DFT results

According to r2SCAN, LiCu$_{15}$InB$_{15}$S$_{32}$(1-10) surface (P1) has a γ$_{surf}$ of 0.33 J/m2.
At the r2SCAN level, IrGa$_2$(110) surface (Fm-3m) shows a γ$_{surf}$ of 1.22 J/m2.
According to r2SCAN, Pb$_{15}$PdS$_{32}$(103) surface (I4) has a γ$_{surf}$ of 0.35 J/m2.
At the r2SCAN level, ScTi$_2$Ni$_4$Pd$_5$(001) surface (P4/mmm) (non-spin-polarized) shows a γ$_{surf}$ of 2.03 J/m2.
According to r2SCAN, Ti$_3$W$_3$Re$_3$Pd(110) surface (P4/mmm) has a γ$_{surf}$ of 3.00 J/m2.
According to r2SCAN, CuHg$_2$BS$_4$(110) surface (I-4) has a γ$_{surf}$ of 0.34 J/m2.
At the r2SCAN level, TiNb$_2$Co$_2$NiSi$_3$(021) surface (Pnma) (non-spin-polarized) shows a γ$_{surf}$ of 2.95 J/m2.
At the r2SCAN level, the (11-22) surface of Mn2Cr5SbO12 (P-3m1) (remark: may be polar) shows a γ$_{surf}$ of 1.69 J/m2.
According to r2SCAN, cubic antiperovskite Ni$_3$ZnN(211) surface (non-spin-polarized) has a γ$_{surf}$ of 1.89 J/m2.
At the r2SCAN level, MgAl$_6$SiP$_8$(001) surface (Pm) shows a γ$_{surf}$ of 0.85 J/m2.
According to r2SCAN, Pt$_3$Ge(112) surface (I4/mcm) has a γ$_{surf}$ of 1.52 J/m2.
According to r2SCAN, the (101) surface of KHg4Ga5S12 (P1) has a γ$_{surf}$ of 0.37 J/m2.
According to r²SCAN+rVV10, LiSrAs(10-11) surface (P6$_3$/mmc) (remark: may be polar) has a γ$_{surf}$ of 1.05 J/m2.
According to r²SCAN+rVV10, In$_2$SbAs(110) surface (I-42d) has a γ$_{surf}$ of 0.61 J/m2.
According to r2SCAN, the (110) surface of MgFeGe2 (Pbam) has a γ$_{surf}$ of 0.72 J/m2.
According to r2SCAN, Ac$_3$Se$_4$(321) surface (I-43d) has a γ$_{surf}$ of 0.63 J/m2.
At the r2SCAN level, RbBa$_2$Pt$_8$(0001) surface (R3m) (differently terminated) shows a γ$_{surf}$ of 0.82 J/m2.
At the r2SCAN level, FeNi$_2$Ir$_2$(01-18) surface (R-3m) shows a γ$_{surf}$ of 2.31 J/m2.
At the r2SCAN level, Ba$_2$HfZrN$_4$(112) surface (I-4) (remark: may be polar) shows a γ$_{surf}$ of 1.38 J/m2.
At the r2SCAN level, Sc$_4$P$_3$(01-18) surface (R-3m) shows a γ$_{surf}$ of 0.87 J/m2.
At the r²SCAN+rVV10 level, PtTlPb(111) surface (F-43m) shows a γ$_{surf}$ of 0.70 J/m2.
According to r²SCAN+rVV10, the (111) surface of Cu3AuI4 (P-43m) has a γ$_{surf}$ of 0.18 J/m2.
At the r2SCAN level, Ba$_2$SrMgTa$_2$O$_9$(01-11) surface (P-3m1) shows a γ$_{surf}$ of 1.19 J/m2.
According to r2SCAN, rutile niobium dioxide(110) surface has a γ$_{surf}$ of 1.10 J/m2.
According to r2SCAN, fcc nickel(100) surface has a γ$_{surf}$ of 2.56 J/m2. Experimentally, Ni (Fm-3m) has a mean surface energy of 2.28 J/m² (crystal-vapor).
At the r2SCAN level, the (011) surface of CuZn23O24 (Cmmm) shows a γ$_{surf}$ of 0.91 J/m2.
According to r2SCAN, the (110) surface of Li8MgNi (P4mm) (remark: perhaps lowered by a distortion) has a γ$_{surf}$ of 0.58 J/m2.
At the r2SCAN level, the (10-12) surface of ZnMoN2 (P63mc) shows a γ$_{surf}$ of 2.20 J/m2.
According to r²SCAN+rVV10, Al$_7$Sb$_2$Te$_8$(10-1) surface (P1) (remark: may be polar) has a γ$_{surf}$ of 0.55 J/m2.
According to r2SCAN, Mn$_5$FeCo$_6$(100) surface (Cmmm) has a γ$_{surf}$ of 2.44 J/m2.
At the r²SCAN+U level, Ga$_5$Cr$_3$O$_{12}$(012) surface (P2$_1$/m) shows a γ$_{surf}$ of 1.98 J/m2.
At the r²SCAN+U level, Co$_2$(SeO$_3$)F$_2$(001) surface (Pnma) shows a γ$_{surf}$ of 0.53 J/m2.